Calculated properties

[transition-state theory with Eckart tunneling on PBE0-D3(BJ)//ωB97X-D3(BJ)] bimolecular gas-phase addition step CH₃OH + MoO₂Cl₂ → MoO(CH₃O)(OH)Cl₂ (remark: not checked against measurements; may be far slower at low pressure): log10 k_HPL at 100 °C (k in cm³/molecule/s) = -22.4, log10 k_HPL at 200 °C (k in cm³/molecule/s) = -20.9, log10 k_HPL at 300 °C (k in cm³/molecule/s) = -19.8, log10 k_HPL at 400 °C (k in cm³/molecule/s) = -18.9
[B2GP-PLYP-D3(BJ)//ωB97X-D3(BJ)] gaseous NsBu2, name: di-sec-butylaminyl radical: adiabatic electron affinity EA_ad = 0.82 eV